DFT results

We ran SevenNet-0 (machine-learned potential) on YScN2 (P4/mmm) (+2% uniaxial strain along [110], other dimensions held) (remark: without LO-TO splitting) and found that its top optical phonon is 498 cm⁻¹.
When Ga<sub>2</sub>CuAgSe<sub>4</sub> (No. 82) (uniaxial strain ∥ [110]: -2.25%) is calculated with MACE-MPA-0 (machine-learned potential), the energy relative to the unstrained cell is 2.151 meV/atom and the uniaxial stress, positive in tension is -1.268 GPa.
When Hf3Zr (Pmm2) (at 1 GPa) is calculated with DFT-PBEsol, the density of states within about 0.2 eV of the Fermi level is 0.822 states/eV per atom and the mean Fermi velocity is 3.276 10⁵ m/s.
We ran DFT-HSE06 on AlSc<sub>2</sub>Y<sub>3</sub>N<sub>6</sub> (No. 10) and found that its calculated band gap is 1.23 eV.
We ran DFT-PBE on MnFeCo3Pd3 (P4mm) (+0.8% biaxial strain in the (001) plane) and found that its volume is 13.3 Å³ per atom.
We ran DFT-PBEsol on Lu2CoIn3 (P63/mmc) (+1.2% uniaxial strain along [0001]) and found that its density of states within about 0.4 eV of the Fermi level is 0.690 states/eV per atom, its spin polarisation near the Fermi level is 1.11 %, its largest spin moment on one atom is 0.221 μB, its energy relative to the unstrained cell is 1.321 meV/atom and its uniaxial stress, positive in tension is 1.802 GPa.
We ran DFT (LDA) on ordered AlSe<sub>0.5</sub>S<sub>0.5</sub> (No. 156) (at 4.5 GPa) and found that its volume is 20.2 Å³ per atom.
We ran DFT-PBE on CuLiS (No. 194) and found that its hole mass (harmonic mean over directions) is 0.286 m_e.
When ScInN2 (P3m1) (-3% biaxial strain in the (0001) plane, other dimensions held) is calculated with DFT-r2SCAN, the energy relative to the unstrained cell is 31.89 meV/atom and the mean in-plane stress, positive in tension is -12.13 GPa.
We ran revPBE on InBSbAs (R3m) and found that its volume is 22.3 Å³ per atom.
When Pd<sub>2</sub>Fe (No. 164) is calculated with rVV10, the calculated band gap is 0.00 eV.
When MgZn2PSb (P4mm) is calculated with DFT-PBE, the energy of formation is -0.08 eV per atom.